Computed values

Compound; Symmetry; System; Theory; Remark; Result; lab value
3R-copper(I) gallium oxide; -; Mn dopant on a Cu site (Mn_Cu), 7.69% Mn; r2SCAN; -; "unit-cell edge length a 2.967 Å; c-axis lattice parameter 17.22 Å; mean dopant–neighbour distance over the 2 closest atoms 1.905 Å; relative change in volume per atom 0.501 %"; -
CsKO; No. 12; -; r2SCAN; doubtful: it relaxed to a cell whose proportions differ from the given one's by over 8%; wavenumber of the lowest-lying optical phonon at the Brillouin zone centre (negative if imaginary) 51.53 cm^-1; -
keatite (SiO2); P43212; Ga substituting for Si (site 1 of 2), 1 in 12; MVS; -; calculated largest spacing between adjacent energy levels near the Fermi level 6.417 eV; undoped SiO2 (α-quartz, P3121): band gap = 8.9 eV
CrN2 (chromium dinitride); No. 187; (11-20) face, 6.7 Å film; r2SCAN; doubtful; magnetic moment 0.27 μB per atom; -
Sn2PtSe4S2; C2/m; -; HSE06+D3; -; "hole effective mass (harmonic mean over directions) 0.633 m_0; ΔH_mix relative to Sn2PtS6 (C2/m) and Sn2PtSe6 (C2/m) 24.66 meV atom⁻¹"; -
Ir7NiSn4; No. 12; -; PBEsol; -; heat of formation -0.02 eV/atom; -
Hf3Zn3N; Fd-3m; La substituting for Hf, 1 in 12; PBEsol; -; density of electronic states g(E) within roughly 0.4 eV on either side of the Fermi level 0.580 states/eV per atom; -
La6CSb2; -; (111) surface slab, about 12 Å thick (on the ordered crystal's own axes), with Gd for the outermost La; PBEsol; -; "density of electronic states g(E) within roughly 0.2 eV on either side of the Fermi level 1.367 states/eV per atom; spin polarisation near the Fermi level -19.03 %; highest spin magnetic moment among all atomic sites 6.857 μB"; -
Ca2Y4AlGaO2; No. 139; -; optB88-vdW; -; density of electronic states g(E) within roughly 0.4 eV on either side of the Fermi level 0.437 states/eV per atom; -
Ir6Zn5Ge; Cmmm; (010) surface, 12.7 Å film; PBEsol; -; electron work function 5.07 eV; -
β-YDS; No. 12; Ru dopant on a Si site (Ru_Si), 16.7% Ru; PBEsol; -; calculated highest occupied to lowest unoccupied eigenvalue gap 1.136 eV; -
B6N3P2As; No. 156; neutral missing As atom (v_As), 48-atom cell, from the pure elements; SevenNet-0 (machine-learned potential); -; ΔEf -0.77 eV; -
zircon-type LuVO4; I41/amd; Sr substituting for Lu, 1 in 6; r²SCAN+rVV10; -; "net spin magnetic moment per cell 1 μB; highest spin magnetic moment among all atomic sites 0.083 μB"; -
Cs2HfBrI5; I4mm; Cl substituting for Br, 1 in 4; r²SCAN+rVV10; doubtful: it includes the strain energy of another functional's geometry; substitutional energy -0.36 eV; -
Hf2PtS4Se2; P3m1; neutral Pt-on-Hf antisite (next to 6 S), 36-atom cell, from the pure elements; HSE06+D3(BJ); doubtful: it includes the strain energy of another functional's geometry; ΔEf 5.20 eV; -
CaLaZnIn; No. 216; (1 1 0) face, 8.0 Å film; LDA; doubtful: it includes the strain energy of another functional's geometry; surface energy γ 0.86 J m⁻²; -
TaAlN2; P3m1; (11-20) surface, 7.8 Å film; PBEsol; -; surface energy γ 1.37 J m⁻²; -
Hf4ZnGeC2; No. 187; -; PBEsol; -; density of electronic states g(E) within roughly 0.4 eV on either side of the Fermi level 0.422 states/eV per atom; -
Ir3Co; -; (100) surface slab, about 8 Å thick; PBEsol; -; "density of electronic states g(E) within roughly 0.2 eV on either side of the Fermi level 1.449 states/eV per atom; spin polarisation near the Fermi level -15.18 %; highest spin magnetic moment among all atomic sites 1.635 μB"; -
BaAgSF; P4/nmm; (100) surface, 4.2 Å film; r2SCAN; -; E_vac − E_CBM 2.63 eV; -
SrLaIr2Ga2; No. 164; (11-20) face, 6.4 Å film; vdW-DF-cx; -; density of electronic states g(E) within roughly 0.2 eV on either side of the Fermi level 0.611 states/eV per atom; -
Y2PdAu3Ga4; No. 115; neutral missing Au atom (v_Au) (5-fold site), 30-atom cell, from the pure elements; optPBE-vdW; doubtful: it includes the strain energy of another functional's geometry; ΔEf 0.67 eV; -
Ti2MnTe6; No. 164; neutral antisite Ti on the Mn sublattice (Ti_Mn), 36-atom cell, from the pure elements; LDA; doubtful: it includes the strain energy of another functional's geometry; ΔEf -1.61 eV; -
Ra2SrPo3; No. 164; (10-10) face, 17.4 Å film; r2SCAN; -; calculated minimum direct band gap 1.167 eV; -
rutile vanadium(IV) oxide; No. 136; (1 0 1) face, 9.5 Å film; r2SCAN; -; electron work function 5.15 eV; VO2 (P21/c): work function = 4.81 eV
MnFeNi2; P4/mmm; Al substituting for Ni, 1 in 16; optPBE-vdW; -; "density of electronic states g(E) within roughly 0.4 eV on either side of the Fermi level 1.063 states/eV per atom; net spin magnetic moment per cell 0.002 μB; highest spin magnetic moment among all atomic sites 2.762 μB"; -
Al4TeSeS2; No. 8; -; r²SCAN+D3(BJ); -; heat of formation -0.78 eV/atom; -
IrO2; P42/mnm; Te substituting for Ir, 1 in 16; PBEsol; -; density of electronic states g(E) within roughly 0.4 eV on either side of the Fermi level 0.472 states/eV per atom; -
Ti3Pt; No. 223; Ir dopant on a Ti site (Ir_Ti), 1 in 24; r²SCAN+SOC; -; substitutional energy -1.40 eV; -
Hf3Ge2; No. 127; Sn dopant on a Hf site (Sn_Hf) (4-fold site), 1 in 18; r²SCAN+SOC; -; density of electronic states g(E) within roughly 0.4 eV on either side of the Fermi level 0.489 states/eV per atom; -
SrSn2Te3; No. 164; (11-20) face, 11.3 Å film; PBEsol; -; E_vac − E_CBM 3.57 eV; -
Y2Cr2C3; No. 12; B dopant on a C site (B_C) (3-fold site), 1 in 12; r²SCAN+rVV10; -; density of electronic states g(E) within roughly 0.4 eV on either side of the Fermi level 0.572 states/eV per atom; -